TiN(001)/a-HfO2/TiN(001) MIM structure with 5.2 added oxygen atoms per nm², mean line of the regular Hf atoms 3 to 5.5 Å from the metal in the amorphous HfO2 in a stack / r2SCAN ΔSCF (remark: one small model of the interface; the stack has a lower, rebuilt form; the oxide's binding energies are probably too high) / Hf 4f core-level shift relative to the free HfF4 molecule (solid BE from E_F, molecular BE from E_vac): -8.79 eV